r²SCAN+rVV10 gives adsorbed C2H6 on clean AlN(10-10) (1.08 intact molecules per nm²) a shortest bond from adsorbate C to surface Al of 2.55 Å, a largest change in C-H bond length on adsorption of 0.021 Å and a largest change in C-C bond length on adsorption of 0.003 Å.